Crystal	System	Functional	Remark	Result
amorphous SiO2 film surface with an areal OH density of 4.1/nm²	reaction O-[C5H13O2Si]* + RuCp2 → O-Ru(C5H5)* + [C5H13O2Si]C5H5 (RuCp2 = bis(cyclopentadienyl)ruthenium) at a full inhibitor layer of trimethoxy(propyl)silane (bound by Si(nPr)(OMe)3 + H* → SiC5H13O2* + CH4O; 2.8 per nm²), less one molecule per cell,, 1.45 nm² supercell	r²SCAN+rVV10	not checked against measurements; one patch of a glass that a learned potential made; the slab has a lower form	ΔE, separated reactants → adsorbed products 2.94 eV
OH-terminated m-HfO2(-111) (terminal OH: 2.3 nm⁻², bridging OH: 2.3 nm⁻²)	surface O atom (bonded to H and 2 Hf, and to Mo of the adsorbate; donating an H bond to O; 0.5 Å below the adsorbate-free surface's top heavy atom) beside the adsorbed product of the step Mo(CO)6 → Mo(CO)5* + CO, adsorbed at a surface density of 0.76 × 10¹⁴ per cm²	PBEsol ΔSCF on r²SCAN+rVV10 geometries	its lab check passed, but had no case like this; the product may have lower forms	O 1s XPS peak position on a binding-energy scale zeroed at the adsorbate-free surface's vacuum level and calibrated with one measured line 536.56 eV; ΔBE(O 1s) vs. the substrate peak 1.21 eV
S-substituted GaAs (F-43m, 1.56% S occupancy on the As site, 3.4×10²⁰ cm⁻³)	periodic charge-neutral doping, pristine r2SCAN lattice constants, SOC not included	TASK on r²SCAN geometries	not checked against measurements	number of free electrons per dopant atom 1
organosilicate glass (SiCOH) with CH2 as a quarter of its bridges (modelled as Si32C16O48H32)	reaction Si-C + HCl → Si-Cl + H-C of one molecule with one Si-C bond, at one 1.86 Å bond picked as typical, with the attacked Si bonded to 2 O and 2 C, and the leaving C to 2 H and 2 Si at angles of 107°, 110° and 115° to the bond, at the transition state	r²SCAN+rVV10	the glass is a bond-switching model	QTAIM charge of the attacked Si center 2.99 e; leaving C Bader charge -0.86 e; Bader charge on the Cl atom of the molecule -0.72 e; Bader effective charge of the H atom that undergoes transfer -0.04 e
perovskite-phase LaYbO3	space group Pnma, zero stress, pseudocubic axes with a ≤ b ≤ c	PBEsol on r²SCAN+rVV10 geometries	not checked against measurements	mean Born effective charge Z*_aa of O -2.72 e; mean Born effective charge Z*_bb of O -2.72 e; mean cc component of the Born effective charge tensor of O -2.53 e
AlMe2Cl adsorbed on Si0.5Ge0.5(100)-(2×1), with one H on each dimer atom	coverage 0.82 × 10¹⁴ cm⁻², molecular state	rev-vdW-DF2//r²SCAN+rVV10	not checked against measurements; one random arrangement of the alloy	ΔE_ads relative to ½ [Al(CH3)2Cl]2(g) 0.04 eV
Al adsorbed on free-standing monolayer 1T-HfSe2	-	r²SCAN+rVV10	such values missed their lab check	double donor level (2+/+) above E_v -0.02 eV; double donor level (2+/+) below E_c 0.98 eV; Fermi-level position of the +2/+1 charge-state transition, with the vacuum level as zero -5.92 eV
the gas-phase dissociative ionization e⁻ + CuCl(py) → CuCl⁺ + pyridine + 2 e⁻	py: pyridine	r²SCAN-D4//ωB97X-D3(BJ)	not checked against measurements	minimum energy thermochemically required for the reaction at 0 K 12.03 eV
Si(GeH3)F2–GeH3 + H2O (aqueous Si–Ge cleavage, SiGe cluster model)	+3 explicit H2O, pure H2O, associative	r²SCAN-D4/SMD//B3LYP-D4	this method missed its lab check; in ωB97M-V/SMD it lies below a neighboring minimum, so is no barrier from that side	G_rel of the 3rd TS (2 H transfers, T = 25 °C, separated reactants as reference) 24.7 kJ/mol
gas-phase ion-pair formation e⁻ + GaH2(SMe) → GaH(SMe)⁺ + H⁻ + e⁻	-	PBE0-D3(BJ)//ωB97X-D3(BJ)	not checked against measurements	minimum energy thermochemically required for the reaction at 0 K 9.52 eV
amorphous Si3N4 with 4.3 NH2 and 4.3 NH per nm²	C atom (in C3H9Si; bonded to 3 H and Si; one of 3 alike) of the adsorbed product of the step N-H* + SiMe3(NMe2) → N-SiMe3* + HNMe2, coverage 0.86 per nm²	HSE06 ΔSCF on r²SCAN+rVV10 geometries	its lab check passed, but had no case like this; one small patch, and a learned potential made the glass; the surface is metastable, as it has a lower form; the product may have lower forms	C 1s XPS peak position on a binding-energy scale zeroed at the adsorbate-free surface's vacuum level and calibrated with one measured line 288.38 eV
4H-SiC	Re(C), Wyckoff 2a site, 4-fold coordinated by Si, mean neighbour distance 1.89 Å	HSE06	-	FWHM at room temperature of the luminescence from hole capture by a centre of charge 0 0.42 eV